formula  symmetry  case  functional  result
LiAg3  I4/mmm  +1.5% biaxial strain in the (001) plane  PBEsol  density of states within about 0.2 eV of the Fermi level 0.290 states/eV per atom; mean Fermi velocity 10.80 10⁵ m/s; energy relative to the unstrained cell 1.710 meV/atom; mean in-plane stress, positive in tension 1.007 GPa
tetragonal Nb₂Cr₂CN  P4mm, no. 99  uniaxial strain ε = -1.5% along [100]  SCAN  density of states within about 0.2 eV of the Fermi level 0.382 states/eV per atom
trigonal In₂NP  P3m1, no. 156  -  LDA  density of states within about 0.2 eV of the Fermi level 0.131 states/eV per atom
tetragonal RhNiAl₂  P4/mmm, no. 123  uniaxial strain ε = +2.4% along [001]  r2SCAN  density of states within about 0.2 eV of the Fermi level 0.399 states/eV per atom; mean Fermi velocity 4.936 10⁵ m/s
trigonal CuBiS₂  P3m1, no. 156  -  PBEsol  density of states within about 0.2 eV of the Fermi level 0.523 states/eV per atom; mean Fermi velocity 3.518 10⁵ m/s
hexagonal NbReS₄  P6̄m2, no. 187  at 6 GPa  rev-vdW-DF2  density of states within about 0.2 eV of the Fermi level 0.758 states/eV per atom
MnCo2Au  Pmm2  -  r2SCAN  density of states within about 0.2 eV of the Fermi level 0.831 states/eV per atom; mean Fermi velocity 2.645 10⁵ m/s; spin polarisation near the Fermi level -63.67 %; largest spin moment on one atom 3.746 μB
WAs2  C2/m  -  PBE  density of states within about 0.2 eV of the Fermi level 0.409 states/eV per atom